Simulation summary

amorphous SiO2 with 4.1×10¹⁴ OH/cm², reaction [C2H3O2]* + Ru(cymene)(chd) → [C2H3O2]Ru(cymene)* + chd (Ru(cymene)(chd) = (1,3-cyclohexadiene)(p-cymene)ruthenium) at a full inhibitor layer of acetic acid (bound by AcOH + OH* → C2H3O2* + H2O; 3.4 per nm²), less one molecule per cell,, 1.45 nm² cell, gas at 10 Pa by transition-state theory on HSE06-D3(BJ)//r²SCAN+rVV10 (remark: not checked against measurements; from a constrained structure, not a true saddle; one patch of a glass that a learned potential made; the slab has a lower form; the true top may be higher; with estimated vibrations) → log10 of net reaction events per site per second at 150 °C, disregarding competing reactions -31.7, log10 of net reaction events per site per second at 250 °C, disregarding competing reactions -26.1, log10 of net reaction events per site per second at 350 °C, disregarding competing reactions -22.3